Compound; Symmetry; System; Functional; Remark; Result
ordered Mg0.5Cd0.5Se; R-3m; at the lattice parameters of MgZnSe2; vdW-DF-cx; -; "GH 50.05 GPa; VRH Young's modulus 128.6 GPa; C11 160.3 GPa; C12 59.92 GPa; C13 76.03 GPa"
CdGe2I6; P-3m1; -; rVV10; -; "GH 9.26 GPa; VRH Young's modulus 24.04 GPa; C11 39.66 GPa; C12 14.57 GPa; C13 11.05 GPa"
zinc-blende Si0.5Ge0.5; -; at 4 GPa; LDA; -; "GH 61.47 GPa; VRH Young's modulus 153.6 GPa; C11 161.8 GPa; C12 72.25 GPa; C44 76.01 GPa"
CaMgBiF; P4/nmm; -; PET-MAD-S 1.6 (machine-learned potential); -; "GH 23.55 GPa; VRH Young's modulus 60.56 GPa; C11 95.28 GPa; C12 21.56 GPa; C13 32.43 GPa; C33 64.49 GPa"
TlPbI2Br; P4/mmm; -; MACE-MPA-0 (machine-learned potential); -; "GH 5.48 GPa; VRH Young's modulus 15.01 GPa; energy relative to the Pmmm phase 1.73 meV per atom"
Pd3Ir3GeSi2; P-6; -; MACE-MPA-0 (machine-learned potential); -; "GH 68.14 GPa; VRH Young's modulus 184.9 GPa; C11 319.8 GPa; C12 185.2 GPa; C13 179.3 GPa; C33 239.8 GPa"
Cd3AsP; Cmme; -; PET-MAD-S 1.6 (machine-learned potential); -; "GH 20.09 GPa; VRH Young's modulus 53.95 GPa"
Al2AsBi; P3m1; -; GGA-PBE; doubtful; "GH 25.13 GPa; VRH Young's modulus 64.50 GPa; C11 83.70 GPa; C12 39.54 GPa; C13 23.33 GPa; C33 106.6 GPa"